Calculations on KNaAg2C4N4 (space group P2/m) with LDA yield a hole mass (harmonic mean over directions) of 2.172 m_e.
With r2SCAN, we obtain for Hf4PdPt3Ge4 (space group P-43m) a hole mass (harmonic mean over directions) of 0.334 m_e.
With HSE06, we obtain for Ca2Ga2Al2Se3S5 (space group P1) a hole mass (harmonic mean over directions) of 1.215 m_e and an energy of mixing from CaGaAlS4 and CaGaAlSe4 in the Cmcm structure of 0.268 meV/atom.
With PBEsol, we obtain for AlAsO4 (space group Cmcm) (remark: doubtful) a hole mass (harmonic mean over directions) of 2.619 m_e.
With r2SCAN, we obtain for Cs2Rb2BeP2 (space group R-3m) a hole mass (harmonic mean over directions) of 1.543 m_e.
Calculations on Cs2SrCdCl6 (space group Fm-3m) with r2SCAN (remark: doubtful: two programs disagree under PBEsol) yield a hole mass (harmonic mean over directions) of 1.898 m_e.
Calculations on Ba2Cd4P2SbAs (space group I4mm) with LAK yield a hole mass (harmonic mean over directions) of 0.357 m_e.
With r2SCAN, we obtain for Rb2LiIrI5Br (space group Cm) (remark: doubtful) a hole mass (harmonic mean over directions) of 1.948 m_e.
With PBEsol, we obtain for Al3GaGeSb2Te (space group Cm) a hole mass (harmonic mean over directions) of 0.165 m_e, a shear modulus (Hill average) of 29.00 GPa, a Young's modulus (Hill average) of 73.54 GPa, a highest zone-centre vibration of the computed cell of 352.2 cm⁻¹, an energy of mixing from Ga4GeSb2Te and Al4GeSb2Te in the I-42m structure of 1.703 meV/atom and a Poisson's ratio (Hill average) of 0.268.
Calculations on Mg3HgO4 (space group P3m1) with WC (remark: doubtful: the gap is so narrow that the bands may be inverted) yield a hole mass (harmonic mean over directions) of 0.645 m_e.
With rSCAN, we obtain for Mg3BN3 (space group P63/m) a hole mass (harmonic mean over directions) of 1.892 m_e and an energy relative to the P4/mmm structure of -27.57 meV/atom.
Calculations on Cs2K2BeBi2 (space group R-3m) with PBEsol yield a hole mass (harmonic mean over directions) of 1.165 m_e, a shear modulus (Hill average) of 2.75 GPa, a Young's modulus (Hill average) of 7.65 GPa, an elastic constant C11 of 18.39 GPa and an elastic constant C12 of 7.33 GPa.
Calculations on SbGaO2S (space group P4mm) with vdW-DF2 yield a hole mass (harmonic mean over directions) of 0.880 m_e, an elastic constant C11 of 137.8 GPa, an elastic constant C12 of 92.29 GPa, an elastic constant C13 of 39.27 GPa and an elastic constant C33 of 121.9 GPa.
Calculations on Be3Cd2STe4 (space group Cm) with PBEsol+D3(BJ) yield a hole mass (harmonic mean over directions) of 0.367 m_e.
With vdW-DF3-opt1, we obtain for ScGaWO6 (space group P-31c) a hole mass (harmonic mean over directions) of 1.073 m_e.
Calculations on Ca3Mg3N4 (space group C2) with r²SCAN+D4 (remark: doubtful) yield a hole mass (harmonic mean over directions) of 0.872 m_e.
Calculations on Rh4As4SO3 (space group Cm) with HSE06 (remark: doubtful) yield a hole mass (harmonic mean over directions) of 0.622 m_e.
Calculations on Cd2GeS4 (space group I-4) with HLE17 yield a hole mass (harmonic mean over directions) of 1.516 m_e.
With r2SCAN, we obtain for Cs2TaOBr3Cl2 (space group Fmm2) a hole mass (harmonic mean over directions) of 1.222 m_e, a highest zone-centre vibration of the computed cell of 932.5 cm⁻¹ and an energy of mixing from Cs2TaOCl5 and Cs2TaOBr5 in the I4mm structure of -0.252 meV/atom.
Calculations on Al4AsSb3 (space group P-4m2) with r2SCAN yield a hole mass (harmonic mean over directions) of 0.215 m_e, a shear modulus (Hill average) of 34.80 GPa, a Young's modulus (Hill average) of 87.47 GPa, an elastic constant C11 of 113.0 GPa and an elastic constant C12 of 23.56 GPa.
With r2SCAN, we obtain for MgHgZn2O4 (space group Pmm2) (remark: doubtful) a hole mass (harmonic mean over directions) of 1.796 m_e.
Calculations on CsRbKSb (space group F-43m) with r2SCAN (remark: doubtful) yield a hole mass (harmonic mean over directions) of 0.846 m_e.
Calculations on Mg2TeSe (space group P4/mmm) (1 + 1 superlattice) with PBEsol (remark: doubtful) yield a hole mass (harmonic mean over directions) of 0.314 m_e.
With MGGAC, we obtain for GaSb2BP4 (space group Pm) a hole mass (harmonic mean over directions) of 0.836 m_e.
Calculations on Rb2LaScS4 (space group P2/m) with r2SCAN yield a hole mass (harmonic mean over directions) of 0.687 m_e.
Calculations on AlIn3O4Cl4 (space group Fmm2) with rVV10 yield a hole mass (harmonic mean over directions) of 1.598 m_e, a shear modulus (Hill average) of 23.98 GPa, a Young's modulus (Hill average) of 59.76 GPa, a highest zone-centre vibration of the computed cell of 659.0 cm⁻¹, an energy of mixing from InOCl and AlOCl in the Pmmn structure of 28.93 meV/atom and a Poisson's ratio (Hill average) of 0.246.
With r2SCAN, we obtain for KRbNa2ZrS3Se (space group Cm) (remark: doubtful) a hole mass (harmonic mean over directions) of 3.908 m_e.
Calculations on Li2CrOCl5 (space group Cm) with PBEsol (remark: doubtful) yield a hole mass (harmonic mean over directions) of 8.627 m_e.
With r2SCAN, we obtain for KN3 (space group P4/mmm) a hole mass (harmonic mean over directions) of 2.002 m_e.
With SCAN, we obtain for ScAs3S6 (space group R3m) a hole mass (harmonic mean over directions) of 0.969 m_e.
With r²SCAN+D3(BJ), we obtain for V4I5Br3 (space group Cm) (remark: not the ground state; doubtful) a hole mass (harmonic mean over directions) of 3.494 m_e.
Calculations on CdZn4Te5 (space group R3m) with r²SCAN+SOC yield a hole mass (harmonic mean over directions) of 0.237 m_e.